Simulation summary

When the band of the rock of CH3 bonded to Ga (the 2nd highest in wavenumber of 3 such; 2 modes per cell) at the reacting site after the step GaMe3 → GaMe2* + Me* on clean Ir(111) (computational cell 1.0 nm² in area) is calculated with r2SCAN+rVV10 (remark: such values missed their lab check in r2SCAN+rVV10; the product may have lower forms), the harmonic wavenumber (intensity-weighted mean) is 690 cm-1 and the harmonic wavenumber with D in place of H is 523 cm-1.
We ran rev-vdW-DF2 on the band of the O-H stretch of hydrogen-bonded OH bonded to Si (one mode per cell) at the reacting site after the step O-HfCl3* + MeNH2 → O-HfCl2(NHMe)* + HCl (earlier: HfCl4 binds at O-H and loses Cl as HCl) on SiO₂(101) (α-cristobalite, 4.9 single silanols/nm²) (computational cell 1.6 nm² in area) (remark: such values missed their lab check in r2SCAN+rVV10; the product may have lower forms) and found that its harmonic wavenumber is 2953 cm-1.
We ran r2SCAN+rVV10 on the band of the S-H stretch of weakly hydrogen-bonded SH bonded to Ge (one mode per cell) at the reacting site before the step S-H* + HfCl4 → S-HfCl3* + HCl on 2×1-reconstructed (100) face of germanium with each row consisting of identically oriented SH–Ge–Ge–H dimers (computational cell 1.3 nm² in area) and found that its harmonic wavenumber is 2572 cm-1 and its harmonic wavenumber with D in place of H is 1848 cm-1.
We ran rev-vdW-DF2 on the band of the antisymmetric W-Cl stretch of Cl bonded to Mo and W (one mode per cell) at the reacting site before the step WCl4* → WCl3* + Cl* (earlier: WCl5 dissociates at its bond to Cl) on bare Mo(110) (1.1 nm² cell) (remark: such values missed their lab check in r2SCAN+rVV10) and found that its harmonic wavenumber is 302 cm-1.
We ran r2SCAN+rVV10 on the band of the rock of CH3 bonded to N (mixed with the rock of CH3 bonded to C; the 3rd highest in wavenumber of 3 such; 2 modes per cell) at the reacting site after the step Hf(NEtMe)4 → Hf(NEtMe)3* + NEtMe* on Si₃N₄(0001) (β phase, clean surface) (computational cell 1.5 nm² in area) (remark: such values missed their lab check in r2SCAN+rVV10; the product may have lower forms) and found that its harmonic wavenumber (intensity-weighted mean) is 1069 cm-1.
When the band of the O-H stretch of OH bonded to two Al (the lower in wavenumber of 2 such; one mode per cell) at the reacting site before the step O-H* + RuCp2 → O-Ru(C5H5)* + CpH on hydroxylated α-Al₂O₃(0001) (15.3 bridging OH/nm²) (computational cell 1.4 nm² in area) is calculated with PBEsol (remark: such values missed their lab check in r2SCAN+rVV10), the harmonic wavenumber is 3674 cm-1.
When Sn on Ga's site next to interstitial F in wurtzite GaN in P63mc (charge 0, Cs symmetry, local vibrational mode: the highest of 6, mostly of atoms other than the defect's F) is calculated with r2SCAN, the harmonic wavenumber is 814 cm-1.
We ran r2SCAN+rVV10 on the band of the skeletal bend at C bonded to three C and N (mixed with the rock of CH3 bonded to C; the 2nd highest in wavenumber of 3 such; one mode per cell) at the reacting site before the step O-SiH2(NHtBu)* + H2O → O-SiH2(OH)* + tBuNH2 (earlier: SiH2(NHtBu)2 binds at O-H and loses NHtBu as tBuNH2) on amorphous InGaZnO₄ with 6.9 OH/nm² (computational cell 1.2 nm² in area) (remark: such values missed their lab check in r2SCAN+rVV10; one small patch, and a learned potential made the glass) and found that its harmonic wavenumber is 402 cm-1 and its harmonic wavenumber with D in place of H is 341 cm-1.
We ran HSE06-D3(BJ) on the band of the bend of NH bonded to three Al (the highest in wavenumber of 4 such; one mode per cell) at the reacting site after the step N-H* + HfCl4 → N-HfCl3* + HCl on AlN(10-10), with one NH2 on each top Al and one H on each top N (0.9 nm² cell) (remark: the product may have lower forms) and found that its harmonic wavenumber is 1100 cm-1.
When the band of the C-C stretch of CH bonded to two C and Ru (mixed with the bend of CH bonded to two C and Ru; the 4th highest in wavenumber of 4 such; one mode per cell) at the reacting site after the step C5H5* → C5H4* + H* (earlier: Cp is adsorbed alone) on clean Ru(0001) (computational cell 1.0 nm² in area) is calculated with rev-vdW-DF2 (remark: such values missed their lab check in r2SCAN+rVV10; the product may have lower forms), the harmonic wavenumber is 924 cm-1.
We ran HSE06 at r2SCAN's lattice on a S atom occupying a Si lattice site in 4H-silicon carbide in P6₃mc, hexagonal (4H polytype, charge 0, Cs symmetry, local vibrational mode: the 2nd highest of 4 found about its light atoms, mostly of atoms other than the defect's S, in a phonon gap) (remark: its lab check passed, but had no case like this) and found that its harmonic wavenumber is 734 cm-1.
We ran PBEsol on the band of the Hf-O stretch of OH bonded to two Hf (mixed with the bend of OH bonded to two Hf; the higher in wavenumber of 2 such; one mode per cell) at the reacting site after the step O-H* + HfBr4 → O-HfBr3* + HBr on hydroxylated m-HfO₂(1̄11) with 2.3 terminal and 2.3 bridging OH groups per nm² (computational cell 1.3 nm² in area) (remark: such values missed their lab check in r2SCAN+rVV10; the product may have lower forms; less sure, as it couples to atoms that were held) and found that its harmonic wavenumber is 597 cm-1.
We ran rev-vdW-DF2 on the band of the skeletal bend at CH bonded to two C and Ru (mixed with the antisymmetric Ru-C stretch of CH bonded to two C and Ru; the lower in wavenumber of 2 such; one mode per cell) at the reacting site after the step Si-H* + Ru(EtCp)(dmpd) → Si-Ru(EtCp)* + Hdmpd (dmpd = 2,4-dimethylpentadienyl) on Si(100)-(2×1):H with one H bonded to each Si of every dimer (computational cell 1.2 nm² in area) (remark: the product may have lower forms) and found that its harmonic wavenumber is 552 cm-1.